Calculated properties

compound	space group	system	functional	volume [Å³ per atom]
Ti₂Ag₃	#12	-	EAM (force field)	17.6
ordered In₀.₂₅Al₀.₇₅P	#38	under 1.5 GPa	DFT-HSE06	21.3